Vacancy-mediated Ca diffusion on the In sublattice in cubic InP in #216 (path: the lowest for long-range travel, charge -4) was studied in HSE06 (remark: the pair may not be bound; a rival form or path lies close; the same calculation in r2SCAN missed its lab check), where its lowest eigenvalue of the saddle-point elastic dipole tensor relative to the orientation-averaged ground state (positive for lattice expansion) equals -8.2 eV, its middle eigenvalue of ΔP = P<sub>saddle</sub> − ⟨P<sub>ground</sub> state⟩, with ⟨ ⟩ the average over orientations (positive for lattice expansion) equals -0.5 eV and its largest principal value of the saddle-point elastic dipole tensor relative to the orientationally averaged ground-state dipole tensor (positive for lattice expansion) equals 2.3 eV.